Computed values

| Compound | Symmetry | Method | Enthalpy of mixing ΔH_mix from the Cm end members Ga5AsSb4 and Al5AsSb4 [meV/atom] |
|---|---|---|---|
| ordered Al0.8Ga0.2As0.2Sb0.8 | Cm, No. 8 | LAK | 9.076 |